Zn(C$_{2}$H$_{5}$)_ads + H_ads → Zn_ads + C$_{2}$H$_{6}$_ads on the (111) surface of rhodium; harmonic transition-state theory on r²SCAN+rVV10//rev-vdW-DF2 (remark: the same calculation in rev-vdW-DF2 missed its lab check on barriers; a lower path, on which other bonds change too, may exist; the slab's lower magnetic state isn't used); log₁₀(k$_{1}$/s⁻¹), forward step, per site with θ = 1 for each adsorbed reactant, T = 200 °C: 0.2; log₁₀(k$_{1}$/s⁻¹), forward step, per site with θ = 1 for each adsorbed reactant, T = 300 °C: 2.4; log₁₀(k$_{1}$/s⁻¹), forward step, per site with θ = 1 for each adsorbed reactant, T = 400 °C: 3.9; lg(k$_{rev}$/s⁻¹) at 300 °C, site-normalised, unit coverages: 2.0
the reaction WI3* → WI2* + I* on W(110); harmonic transition-state theory on optB88-vdW//rev-vdW-DF2 (remark: the same calculation in rev-vdW-DF2 missed its lab check on barriers; a bond is so stretched that an adsorbate may be little more than its pieces); log10 of the forward rate constant in s⁻¹ at 200 °C: 9.9; log10 of the forward rate constant in s⁻¹ at 300 °C: 10.3; log10 of the forward rate constant in s⁻¹ at 400 °C: 10.6; lg(k$_{rev}$/s⁻¹) at 300 °C, site-normalised, unit coverages: 7.2
CH$_{3}$CHC(C)O* + O* -> CH$_{2}$CHC(C)O* + OH* on Ru (10$\bar{1}$5); harmonic transition-state theory on RPBE//rev-vdW-DF2; log₁₀(k$_{1}$/s⁻¹), forward step, per site with θ = 1 for each adsorbed reactant, T = 200 °C: -6.7; log₁₀(k$_{1}$/s⁻¹), forward step, per site with θ = 1 for each adsorbed reactant, T = 300 °C: -3.3; log₁₀(k$_{1}$/s⁻¹), forward step, per site with θ = 1 for each adsorbed reactant, T = 400 °C: -1.0; lg(k$_{rev}$/s⁻¹) at 300 °C, site-normalised, unit coverages: -1.2
the reaction CH2CH* → CH2C* + H* on N/Ti-terminated TiN(100); harmonic transition-state theory on r²SCAN+rVV10//rev-vdW-DF2 (remark: the same calculation in rev-vdW-DF2 missed its lab check on barriers); log10 of the forward rate constant in s⁻¹ at 200 °C: -0.4; log10 of the forward rate constant in s⁻¹ at 300 °C: 1.7; log10 of the forward rate constant in s⁻¹ at 400 °C: 3.1; lg(k$_{rev}$/s⁻¹) at 300 °C, site-normalised, unit coverages: 9.4
the reaction CH2NH* → CHNH* + H* on Mo/N-terminated β-Mo2N(001); harmonic transition-state theory on RPBE//rev-vdW-DF2; log10 of the forward rate constant in s⁻¹ at 200 °C: 9.5; log10 of the forward rate constant in s⁻¹ at 300 °C: 10.2; log10 of the forward rate constant in s⁻¹ at 400 °C: 10.6; lg(k$_{rev}$/s⁻¹) at 300 °C, site-normalised, unit coverages: 9.0; log10 of the reactive uptake coefficient per gas-surface collision at T = 300 °C: 0.0
the reaction NH2* → NH* + H* on Co/Si-terminated CoSi2(110); harmonic transition-state theory on r²SCAN+rVV10//rev-vdW-DF2 (remark: the same calculation in rev-vdW-DF2 missed its lab check on barriers); log10 of the forward rate constant in s⁻¹ at 200 °C: 1.8; log10 of the forward rate constant in s⁻¹ at 300 °C: 3.8; log10 of the forward rate constant in s⁻¹ at 400 °C: 5.2; lg(k$_{rev}$/s⁻¹) at 300 °C, site-normalised, unit coverages: 2.9
the reaction Co(cyclo[C(CHCH3)CHCHCHCH])(EtCp)* → Co(EtCp)* + cyclo[C(CHCH3)CHCHCHCH]* on Co(0001); harmonic transition-state theory on rev-vdW-DF2 (remark: this method missed its lab check on barriers); log10 of the forward rate constant in s⁻¹ at 200 °C: 4.6; log10 of the forward rate constant in s⁻¹ at 300 °C: 6.1; log10 of the forward rate constant in s⁻¹ at 400 °C: 7.2; lg(k$_{rev}$/s⁻¹) at 300 °C, site-normalised, unit coverages: -0.8
decomposition of adsorbed Mo(OH)F$_{4}$ to adsorbed MoF$_{4}$ and adsorbed OH on the Mo(110) surface; harmonic transition-state theory on rev-vdW-DF2 (remark: this method missed its lab check on barriers); log10 of the forward rate constant in s⁻¹ at 200 °C: 12.1; log10 of the forward rate constant in s⁻¹ at 300 °C: 12.3; log10 of the forward rate constant in s⁻¹ at 400 °C: 12.5; lg(k$_{rev}$/s⁻¹) at 300 °C, site-normalised, unit coverages: 7.0